First-principles data

At the PBEsol level, InBSb₂ in #115 (+1.6% uniaxial strain along [001], other dimensions held) shows a D(E) averaged from about 0.2 eV below to about 0.2 eV above EF of 0.152 states/eV per atom, an average Fermi velocity of 4.559 10⁵ m/s, a direction-averaged ωp of 1.702 eV, an ωp (basal plane) of 1.731 eV, a bare c-axis plasma frequency ωp,c of 1.641 eV and a bulk resistivity × MFP, directional mean of 84.94 10⁻¹⁶ Ω m². According to LDA, SbAuNiSn in #156 has a D(E) averaged from about 0.2 eV below to about 0.2 eV above EF of 0.410 states/eV per atom and an average Fermi velocity of 7.510 10⁵ m/s. At the HISS level, Sn₂Mg in #12 (remark: doubtful: the k-mesh, or the interpolation on it, may be too coarse) shows a D(E) averaged from about 0.2 eV below to about 0.2 eV above EF of 0.400 states/eV per atom and an average Fermi velocity of 12.78 10⁵ m/s. At the r²SCAN+rVV10+SOC level, Pb3CGe2 in I-4m2 shows a D(E) averaged from about 0.2 eV below to about 0.2 eV above EF of 0.205 states/eV per atom. At the HSE12s level, ZnZr in #62 shows a D(E) averaged from about 0.2 eV below to about 0.2 eV above EF of 0.442 states/eV per atom. At the LDA level, W2RhNi in Pmm2 shows a D(E) averaged from about 0.2 eV below to about 0.2 eV above EF of 0.674 states/eV per atom and an average Fermi velocity of 4.342 10⁵ m/s. At the r2SCAN level, AlNi₄CuP in #123 shows a D(E) averaged from about 0.2 eV below to about 0.2 eV above EF of 0.473 states/eV per atom. At the r²SCAN+rVV10 level, Ti₆BSi₂ in #189 shows a D(E) averaged from about 0.2 eV below to about 0.2 eV above EF of 0.614 states/eV per atom. According to PBEsol, MgZr₂ScN in #123 has a D(E) averaged from about 0.2 eV below to about 0.2 eV above EF of 0.479 states/eV per atom, an arithmetic mean of the Voigt and Reuss shear moduli of 81.63 GPa, a VRH-averaged elastic modulus E of 200.3 GPa, a C11 of 256.2 GPa, a C12 of 73.85 GPa and a C13 of 61.21 GPa. According to optB88-vdW, ZrSnS3Te in P3m1 has a D(E) averaged from about 0.2 eV below to about 0.2 eV above EF of 0.149 states/eV per atom. According to LDA, ZnAu₅La in #119 has a D(E) averaged from about 0.2 eV below to about 0.2 eV above EF of 0.402 states/eV per atom. According to OFR2, ZnGa₂In in #123 (on the lattice of InGa2Sn) has a D(E) averaged from about 0.2 eV below to about 0.2 eV above EF of 0.469 states/eV per atom. At the r2SCAN level, Al₄AuRh₃ in #123 shows a D(E) averaged from about 0.2 eV below to about 0.2 eV above EF of 0.248 states/eV per atom. According to LDA, Ga2AsSb in P4/nmm (remark: doubtful) has a D(E) averaged from about 0.2 eV below to about 0.2 eV above EF of 0.313 states/eV per atom. At the LDA level, Mo₂VNb in #216 shows a D(E) averaged from about 0.2 eV below to about 0.2 eV above EF of 0.686 states/eV per atom and an average Fermi velocity of 6.723 10⁵ m/s. At the rev-vdW-DF2 level, ScZn3 in Pm-3m shows a D(E) averaged from about 0.2 eV below to about 0.2 eV above EF of 0.816 states/eV per atom and an average Fermi velocity of 4.881 10⁵ m/s. At the HSE03 level, La4Sc in R-3m (at 1 GPa) shows a D(E) averaged from about 0.2 eV below to about 0.2 eV above EF of 1.241 states/eV per atom. According to HSE06, TiPdSi in P63mc has a D(E) averaged from about 0.2 eV below to about 0.2 eV above EF of 0.266 states/eV per atom, an arithmetic mean of the Voigt and Reuss shear moduli of 73.21 GPa, a VRH-averaged elastic modulus E of 191.1 GPa, a C11 of 297.1 GPa, a C12 of 154.2 GPa and a C13 of 105.5 GPa. According to PBEsol, InSbO₂ in #166 has a D(E) averaged from about 0.2 eV below to about 0.2 eV above EF of 0.159 states/eV per atom and an average Fermi velocity of 12.07 10⁵ m/s. According to LDA, TiScMg in #129 has a D(E) averaged from about 0.2 eV below to about 0.2 eV above EF of 1.279 states/eV per atom. According to rMS-RPBEl, CuPd₃ in #47 has a D(E) averaged from about 0.2 eV below to about 0.2 eV above EF of 1.440 states/eV per atom and an average Fermi velocity of 2.397 10⁵ m/s. At the MS-B86bl level, Cu₃PdHf₂ in #99 shows a D(E) averaged from about 0.2 eV below to about 0.2 eV above EF of 0.422 states/eV per atom. At the LDA level, Ga₂PdRu in #123 shows a D(E) averaged from about 0.2 eV below to about 0.2 eV above EF of 0.362 states/eV per atom. According to SG4, Al₂Ni₄ZrY in #187 has a D(E) averaged from about 0.2 eV below to about 0.2 eV above EF of 0.720 states/eV per atom. According to LDA, rock-salt LaSe has a D(E) averaged from about 0.2 eV below to about 0.2 eV above EF of 0.577 states/eV per atom, an average Fermi velocity of 7.061 10⁵ m/s, an arithmetic mean of the Voigt and Reuss shear moduli of 35.71 GPa, a VRH-averaged elastic modulus E of 93.73 GPa, a C11 of 209.8 GPa and a C12 of 19.90 GPa. At the rVV10 level, WOBr₃ in #12 shows a D(E) averaged from about 0.2 eV below to about 0.2 eV above EF of 0.974 states/eV per atom. According to OFR2, AgAsSe in #164 (on the lattice of CuAsSe) has a D(E) averaged from about 0.2 eV below to about 0.2 eV above EF of 0.346 states/eV per atom. At the HISS level, SnPbIn₂Rb₂ in #99 (+1.8% shear strain between [001] and [110]) (remark: doubtful) shows a D(E) averaged from about 0.2 eV below to about 0.2 eV above EF of 0.160 states/eV per atom. At the optB86b-vdW level, VNi5 in C2/m shows a D(E) averaged from about 0.2 eV below to about 0.2 eV above EF of 1.040 states/eV per atom. According to r2SCAN, GaCo₂Sc₃ in #123 has a D(E) averaged from about 0.2 eV below to about 0.2 eV above EF of 0.373 states/eV per atom and a max. atomic spin moment ms of 1.349 μB. At the LDA level, Ti₂HfO in #65 shows a D(E) averaged from about 0.2 eV below to about 0.2 eV above EF of 0.508 states/eV per atom and an average Fermi velocity of 3.390 10⁵ m/s. According to MS0, SnAlLa₂ in #38 has a D(E) averaged from about 0.2 eV below to about 0.2 eV above EF of 0.943 states/eV per atom and an average Fermi velocity of 2.471 10⁵ m/s.